Simulation summary

With LAK on r²SCAN geometries, we obtain for an H atom (of a hydroxyl; nearest O at 0.969 and 2.49 Å; its O has Ga at 1.87 Å (which has 4 O), Zn at 2.01 Å (4 O)) at interstitial H (charge -1; as a hydroxyl; nearest metals Ga at 2.4 Å, Zn at 2.5 Å, Zn at 2.9 Å, Zn at 2.9 Å and Ga at 3.1 Å) in InGaZnO₄ (amorphous, quench rate = 3 K/ps) (remark: such values missed their lab check, which had only other elements; a learned potential made the glass; metals trap two of the electrons, and in HSE06 such forms are almost never as stable as charge +1) a NQCC C_Q for ²H of 0.292 MHz and an electric-field-gradient (EFG) asymmetry η of 0.06.